formula	symmetry	system	theory	remark	result
substrate-free ZrO2 film with a thickness of 6 cation layers, cut parallel to the (001) plane of the polar Pca21 crystal	-	polar axis c, 1×2 cell, with 3 × (F⁻ added on the positive face and O replaced by F on the negative face) per 53 Å² cell	one-shot HSE06 on r2SCAN+rVV10 orbitals and geometries	not checked against measurements; the k-mesh can miss a band edge	bulk-based EA of the positively polarized surface 2.66 eV; electron affinity from the bulk CBM at the negative polar surface 2.96 eV
slab of Si(110) whose top-layer atoms are each capped with one H	-	etch step (*Si)(*SiH)2SiH + HCl(g) → (*Si)(*SiH)2SiCl + H2(g) (HCl replacing H), 1.25 nm² cell	HSE06-D3(BJ)//r2SCAN+rVV10 with a CCSD(T) cluster correction	not checked against measurements	energy of adsorption before reaction (negative = favourable) -0.12 eV; ΔE (separated reactants → separated products) -0.78 eV; energy of reaction from infinitely separated reactants to surface-bound products prior to desorption -0.06 eV
rhombohedral perovskite LaAlO3	-	substitutional silicon on the aluminum site, in its lowest form at each charge	HSE06	rough, as the host's stress is far from linear; not checked against measurements	relaxation volume of the defect with charge +1, electron chemical potential at the VBM -4.5 Å3; relaxation volume at charge +1, Fermi level at the bottom of the conduction band -5.9 Å3; gradient of formation energy against tensile biaxial strain, (001) plane, charge +1, p-type limit (EF at VBM) 93 meV/%; first derivative of the defect formation energy with respect to tensile strain, [100] uniaxial stress, q = +1, Fermi level pinned at the top of the valence band 21 meV/%
amorphous multicomponent oxide with In, Ga and Zn cations in a mole ratio of 1:3:6	-	Zn atom (bonded to 4 O; 3.80 Å from the defect) at an O vacancy holding two H (charge +2; as one H on metal and a hydroxyl; the missing O was bonded to 1 In, 1 Ga and 2 Zn; nearest metals Ga at 1.9 Å, Zn at 2.0 Å, Zn at 2.2 Å, In at 3.1 Å and Ga at 3.5 Å)	LAK on r2SCAN geometries	such values missed their lab check; a learned potential made the glass; the sign means little, as η is near 1	zinc-67 quadrupolar coupling C_Q 13.7 MHz
HfO2 film on the Si(001) substrate	-	Hf atom (bonded to 5 O at 2.01 to 2.11 Å; 3.6 Å into the amorphous HfO2 from the interface) in a stack	HSE06	one small model of the interface	ground-state intrinsic atomic orbital (IAO) charge on the hafnium atom 1.62 e
β-Si3N4	P63/m, no. 176	substitutional erbium on the silicon site, charge -1, no free-carrier scattering, 1e20 defects/cm³, 300 K, relaxation-time approximation	r2SCAN + T-matrix and Boltzmann transport	this method missed its lab check on dopants that give free carriers; the defect's scattering is probably a little low; this method makes the pure crystal's conductivity far too high	ν at 50% cumulative κL 5.4 THz; phonon mean-free-path threshold below which 50% of heat conduction occurs 35 nm
CdS	F-43m, no. 216	three-layer (111) twin lamella, both faces together, repeated every 51 Å	HSE06 on r2SCAN geometries	not checked against measurements	calculated Eg without the fault 2.108 eV
bare Mo(110) surface	-	MoCl5 adsorbed on a full inhibitor layer of 3-hexyne (bound by hexyne → C6H9* + ½ H2; 3.3 per nm²), less one molecule per cell,, 1.54 nm² cell	transition-state theory on optB88-vdW//r2SCAN+rVV10	not checked against measurements; with estimated vibrations	kB T² d ln k_des/dT for molecular desorption at 400 °C 4.32 eV; log10 of the rate coefficient for molecular desorption in s⁻¹ at 250 °C -23.6; log10 of the rate coefficient for molecular desorption in s⁻¹ at 400 °C -14.3; log10 of the rate coefficient for molecular desorption in s⁻¹ at 550 °C -8.4
the gas-phase protolysis BCl3 + HI → BCl2I + HCl	-	-	ωB97M-V//ωB97X-D3(BJ)	-	heat of reaction ΔH at 298 K 30.4 kJ mol⁻¹; Gibbs free energy change for the reaction at 100 °C and 1 bar 26.8 kJ mol⁻¹; Gibbs free energy change for the reaction at 200 °C and 1 bar 25.9 kJ mol⁻¹; Gibbs free energy change for the reaction at 300 °C and 1 bar 24.9 kJ mol⁻¹; Gibbs free energy change for the reaction at 400 °C and 1 bar 23.9 kJ mol⁻¹
hydrogen-covered (110) surface of silicon	-	neutral Sb atom on Si's site, 1.25 nm² cell	r2SCAN+rVV10	-	Hirshfeld charge of the Sb atom (in the top atomic layer) 0.22 e; Hirshfeld charge of the Sb atom (in the second atomic layer) 0.14 e; Hirshfeld charge of the Sb atom (in the third atomic layer) 0.14 e; Hirshfeld charge of the Sb atom (in the fourth atomic layer) 0.14 e; Hirshfeld charge of the Sb atom (in the sixth atomic layer) 0.14 e; Hirshfeld charge of the Sb atom (in the top atomic layer, without that site's H) 0.07 e
ordered Hf0.5Zr0.5O2	P21, no. 4	substitutional tantalum on the hafnium site, an ordered alloy, with the pure elements as reservoirs	HSE06	a hybrid suits this metal reservoir poorly; not checked against measurements	defect formation energy of the -3 charge state for EF at the valence band edge 18.85 eV
low-density a-InGaZnO4 (ρ = 4.75 g/cm³)	-	O atom (bonded to 2 In and 2 Zn; 2.76 Å from the defect) at an O vacancy (charge 0; the missing O was bonded to 3 In; nearest metals In at 1.7 Å, In at 1.9 Å, In at 2.0 Å, Zn at 3.1 Å and Zn at 3.4 Å)	r2SCAN	such values missed their lab check; a learned potential made the glass	C_Q (e²qQ/h) of ¹⁷O -1.87 MHz; EFG tensor asymmetry 0.64
clean Si(001)-(2×1) surface	-	reaction As (second layer) + Si (top layer) → As (top layer) + Si (second layer) (direct exchange between the top two layers; the two bonded atoms swap places directly, with no adatom or vacancy to help), 2.36 nm² cell	HSE06-D3(BJ)//r2SCAN+rVV10	not checked against measurements; a bare dimer is flat rather than buckled in some state; its electronic state is in doubt	activation energy barrier (Ea) 1.30 eV; activation energy for the back reaction 2.25 eV
Ga at the Σ3 symmetric tilt boundary with (111) boundary plane and [1-10] tilt axis in fcc Cu	-	one solute atom per 0.66 nm²	r2SCAN	only its sign was checked against measurements	Rice-Wang strengthening energy per solute atom (positive = strengthening, negative = embrittling), solute in its most stable site on either fracture surface -0.49 eV; change in work of separation per unit area (solute at its most stable site on either fracture surface) -0.12 J m⁻²
gaseous TiOCl2	-	name: dichlorooxotitanium	binary-encounter-Bethe (BEB) theory on Hartree-Fock orbitals with an ωB97M-V threshold	not checked against measurements; Hartree-Fock's electronic state may differ from DFT's	peak total electron-impact ionisation cross-section 10.1 Å²; electron energy at the ionization cross section maximum 78 eV
BN	F-43m	Mg on B's site, charge +1, 2 unpaired electrons, no free-carrier scattering, 1e20 defects/cm³	PBEsol (partly with r2SCAN force constants) + T-matrix and Boltzmann transport	the same calculation in r2SCAN missed its lab check on dopants that give free carriers; the defect's scattering is probably a little low; leaves out scattering by the defect's spin or reorientation; rough, as its spin state depends on the k-points	average inverse relaxation time for phonon-defect scattering at 3 THz 0.44 ns⁻¹; average inverse relaxation time for phonon-defect scattering at 4 THz 1.7 ns⁻¹; average inverse relaxation time for phonon-defect scattering at 6 THz 17 ns⁻¹; average inverse relaxation time for phonon-defect scattering at 8 THz 320 ns⁻¹; average inverse relaxation time for phonon-defect scattering at 12 THz 120 ns⁻¹; average inverse relaxation time for phonon-defect scattering at 16 THz 110 ns⁻¹
H-covered Ge(001) 2×1 with one Sb atom bonded to the first atom as its dimer partner	-	reaction H* + H* → H2(g) (recombinative desorption) at neighbouring atoms of two dimers in one row (Ge-H and Ge-H), no H on Sb, 2.56 nm² cell	HSE06-D3(BJ)//r2SCAN+rVV10	r2SCAN+rVV10 missed its lab check on barriers	activation energy barrier (Ea) 1.72 eV; ΔE‡_rev (adsorbed products) 0.23 eV
Ni(iPr-dad)2 adsorbed on Al/Ni-terminated NiAl(110)	-	iPr-dad: 1,4-diisopropyl-1,4-diazabutadiene	rev-vdW-DF2	-	longest C–C bond in the adsorbed species 1.53 Å; maximum Ni-N bond length within the adsorbate 1.92 Å; maximum C-N bond length within the adsorbate 1.48 Å
amorphous In-Ga-Zn oxide (In:Ga:Zn = 2:2:1)	-	In atom (bonded to 5 O at 2.07 to 2.31 Å), defect-free, quenched sample 1	LAK on r2SCAN geometries	such values missed their lab check, which had only other elements; a learned potential made the glass	¹¹⁵In nuclear quadrupole coupling constant (C_Q) -224 MHz
IrAl	Pm-3m, no. 221	aluminum-on-iridium-site plus iridium monovacancy pair	RPBE	the same calculation in r2SCAN missed its lab check on diffusion in compounds	migration barrier 3.46 eV; diffusion barrier with the lowest metastable state along the pathway as the energy zero 2.78 eV
DEA reaction of an isolated Si(NH3) molecule yielding Si⁻ and neutral NH3	-	-	ωB97M-V//ωB97X-D3(BJ)	not checked against measurements	0 K thermochemical threshold energy -0.38 eV
the gas-phase dissociative electron attachment e⁻ + SbMe3 → SbMe2⁻ + CH3	-	-	ωB97M-V//ωB97X-D3(BJ)	not checked against measurements	0 K thermochemical threshold energy 1.67 eV
dissociation of an isolated RuHF2 molecule into RuF2 and H⁻ upon capture of a free electron	-	-	PBE0-D3(BJ)//ωB97X-D3(BJ)	not checked against measurements	0 K thermochemical threshold energy 1.69 eV
monoclinic HfO2	-	substitutional iridium on the hafnium site, net spin 0 μB at charge +1 and 1 μB at charge 0	HISS	the spin is unsure; this method missed its lab check	(1+/0) level relative to the valence band maximum 1.94 eV; (1+/0) level's depth below the conduction band minimum 4.64 eV